formula, symmetry, system, functional, remark, result
oxygen vacancy close to the interface between amorphous Al2O3 and (-201) β-Ga2O3, -, "1.0 Å into the amorphous Al2O3 from interface 2, total charge 0, reaction: the O vacancy + H2 → 2 H on its cations", r²SCAN, one path at one site in one model; not checked against measurements, "formation energy of the initial state from the neutral site and gas-phase H2 0.42 eV; ETS relative to neutral site + H2(g) 1.34 eV; FS energy referenced to the separated reactants, neutral site and gas-phase H2 -1.46 eV"
N* on α-cristobalite SiO2(101) with an OCH3 density of 4.9 nm⁻², -, coverage 0.61 per nm², rev-vdW-DF2//r²SCAN+rVV10, "not checked against measurements; at best metastable, as a reacted form is lower in r2SCAN+rVV10", "adsorption energy, negative when adsorption is favourable -0.09 eV; energy of adsorption from half an isolated N2 molecule 5.06 eV"
amorphous In-Ga-O with In:Ga = 1:2, -, "O atom (bonded to 1 In and 2 Ga; to 2 In and 2 Ga without the defect; 1.75 Å from the defect) at interstitial H (charge -1; as a hydroxyl; nearest metals Ga at 2.3 Å, Ga at 2.5 Å, Ga at 2.5 Å, Ga at 2.6 Å and In at 3.0 Å)", HSE06 on r²SCAN geometries, "such values missed their lab check; a learned potential made the glass; metals trap two of the electrons, and in HSE06 such forms are almost never as stable as charge +1; includes a lasting rearrangement of the glass", NQCC C_Q for ¹⁷O 4.21 MHz
a-InGaZnO (In:Ga:Zn = 1:3:6), -, "O atom (of a hydroxyl; neighbours Ga at 1.96 Å (which has 5 O), Zn at 2.11 Å (5 O); H at 0.981 Å; 0.98 Å from the defect) at interstitial H (charge -1; as a hydroxyl; nearest metals Ga at 2.5 Å, Zn at 2.7 Å, Ga at 2.8 Å, Zn at 2.9 Å and In at 2.9 Å)", HSE06 on r²SCAN geometries, "such values missed their lab check; a learned potential made the glass; metals trap two of the electrons, and in HSE06 such forms are almost never as stable as charge +1; includes a lasting rearrangement of the glass", NQCC C_Q for ¹⁷O -4.94 MHz; electric field gradient asymmetry parameter 0.66
acetic acid adsorbed on amorphous Si3N4 with 4.3 F and 4.3 NH per nm², -, "coverage 0.86 per nm², reacted: split into C2H3O2 (on Si) and H (on N), 1 O-H bond opened", ωB97M-V//r²SCAN+rVV10, "not checked against measurements; one small patch, and a learned potential made the glass; the surface is metastable, as it has a lower form; other products may be lower", adsorption energy of the reacted state relative to the gas-phase molecule (negative if exothermic) -0.95 eV
niobium-doped P6₃mc ZnO with 1.39% substitution on the zinc sublattice (5.9×10²⁰ dopant atoms/cm³), -, "periodic array of neutral dopants, at the undoped r2SCAN lattice, site symmetry m, no spin-orbit coupling", LAK on r²SCAN geometries, "not checked against measurements; another form is close in energy, and other methods may prefer it", "band-center energy of the second-lowest Nb d level in the majority-spin conduction band, referenced to the VBM 2.80 eV; second-lowest majority-spin Nb d conduction-band level bottom above the VBM 2.79 eV; maximum energy of the second-lowest majority-spin Nb d level within the conduction band above the VBM 2.81 eV; fractional occupancy of the second-lowest Nb d-derived level in the conduction band, majority spin 3 %; fraction of the second-lowest majority-spin Nb d conduction-band state localized on Nb 75 %"
HfZrO4, Pc, "La on Hf's site next to La on Zr's site, polar orthorhombic phase, Hf and Zr in alternate (001) planes, charge -1, spin 1/2, about C1 symmetry", PBEsol on HSE06 geometries, this charge is never the stable one; the defect's images may have set the spin's place, total hafnium spin population -0.02 electrons; total lanthanum spin population 0.01 electrons; total oxygen spin population 1.01 electrons; total zirconium spin population -0.01 electrons
F substituting for Te in free-standing monolayer GaTe, -, -, dielectric-dependent range-separated hybrid r²SCAN, such values missed their lab check, E(0/+1) - E_VBM 1.35 eV; E_CBM - E(0/+1) 1.48 eV; ε(+1/0) vs. vacuum -4.74 eV; E(-1/0) - E_VBM 1.68 eV; E_CBM - E(-1/0) 1.15 eV; ε(0/-1) vs. vacuum -4.41 eV
"cation–anion codoped Pca2₁ Hf0.5Zr0.5O2 (Gd on 12.5% of cation sites, F on 6.25% of anion sites)", -, "stress-free, one quasi-random Hf14Zr14Gd4O60F4 cell, lowest unconstrained path found for polarization reversal in 32 formula units", r²SCAN+rVV10, not checked against measurements; may be too low, ferroelectric switching energy barrier 46.3 meV per formula unit
m-phase ZrO2 (P21/c) containing gallium at 9.38% and vanadium at 9.38% of all cations, -, "stress-free, one quasi-random Zr26Ga3V3O64 cell", HSE, not checked against measurements, one third of the trace of the optical dielectric tensor 4.62
formation of SiH3SiHSiH3* and H* from Si3H8* on the Co/Si-terminated CoSi(100) slab with CO preadsorbed at a surface density of 3.4 nm⁻², -, 1.17 nm² cell, harmonic transition-state theory on rev-vdW-DF2, "this method missed its lab check on clean surfaces' barriers; an adsorbate has partly split; the barrier may be too low, as DFT didn't follow the whole path", "lg(k_rev/s⁻¹) at 300 °C, site-normalised, unit coverages 4.5"
"AlN(10-10) with one NH2 on each top Al and one H on each top N, after 4.3 NH2 per nm² are replaced by Br", -, "reaction NH2(surface) + 1/2 Br2(g) → Br(surface) + 1/2 N2(g) + H2(g), 0.93 nm² cell", HSE06//r²SCAN+rVV10, not checked against measurements, average reaction energy from zero to this coverage -0.28 eV
"acidic Si–Ge hydrolysis (cluster: SiH(GeH3)(OH)-GeH3, model for: SiGe, etchant: aq. H3O⁺)", -, "3 further explicit waters, etchant at 1 mol/L, direct path with no adduct", ωB97M-V/C-PCM//B3LYP-D4, "this method missed its lab check; probably too high, as the hydronium must stay beside the bond; ωB97M-V's barriers for Ge and SiGe are far above those from measured etch rates", Gibbs free energy of activation ΔG‡ at 25 °C for the greatest climb from the reactants or any previously reached minimum 162.0 kJ mol⁻¹; per-bond log10 TST rate (rate in s⁻¹) for 1 M etchant at T = 25 °C -15.6
alpha-aluminum oxide, "R-3c, no. 167", "nearest-neighbor Zr(Al)–F(O) pair, charge +1, spin 1/2, about C1 symmetry, nucleus: O with 3 Al at 1.83 to 1.99 Å and 1 Zr at 2.16 Å, 2.16 Å from the atom with the most spin", HSE, -, ¹⁷O principal hyperfine coupling constant (smallest in magnitude) 2.17 MHz; ¹⁷O HFC principal value Aii (second largest in magnitude) 3.24 MHz; ¹⁷O principal hyperfine coupling constant (largest in magnitude) -13.3 MHz; core spin-polarisation contribution to A_iso(¹⁷O) 2.50 MHz
perovskite BaTiO3 with 2 Bi for Ba and 2 Sc for Ti in 8 formula units, -, "one quasi-random cell, stress-free, space group Cm, pseudocubic axes a ≤ b ≤ c, single domain at 0 K and fixed strain", r²SCAN+rVV10 with PBEsol's Born charges and ε∞, "this method missed its lab check; the cell is polar, so this may be a frozen ferroelectric's response", "dielectric constant along b between fields of ±1 MV/cm 71.7; P_ind along b (E = 1 MV/cm, stiffer sense) 6.09 μC cm⁻²; stored energy density U under an electric field of 1 MV/cm in the less polarizable sense along b 3.04 J/cm³; induced polarization ΔP at E = 1 MV/cm in the more polarizable sense of b 6.43 μC cm⁻²; Wst (1 MV/cm, E ∥ b, softer sense) 3.22 J/cm³"
a-InGaZnO (In:Ga:Zn = 3:2:1), -, "O atom (bonded to 3 In and 1 Ga at 1.85 to 2.52 Å), defect-free, quenched sample 5", r²SCAN, such values missed their lab check; a learned potential made the glass, NQCC C_Q for ¹⁷O 3.05 MHz; electric field gradient asymmetry parameter 0.49